{"compound": "alpha-alumina", "system": "interstitial tungsten atom (W_i), charge +1, spin 1/2, about Ci symmetry, nucleus: Al with 6 O at 1.83 to 1.98 Å, 3.69 Å from the atom with the most spin, mean of 2 alike", "method": "hybrid DFT (HSE06)", "remark": "the sign means little, as η is near 1", "²⁷Al CQ [MHz]": 3.04, "electric field gradient asymmetry parameter": 0.91}
{"compound": "wurtzite aluminum nitride", "space_group": "P63mc, #186", "system": "vacancy–carbon complex (V_N–C_N), charge +1, spin 1/2, about Cs symmetry, nucleus: Al with 2 N at 1.84 Å and 1 C at 1.85 Å, 3.47 Å from the atom with the most spin", "method": "DD-PBE0 on HSE06 geometries", "²⁷Al CQ [MHz]": 28.2, "∫(ρ↑ − ρ↓) dV over the atom's Voronoi cell [electrons]": 0.057}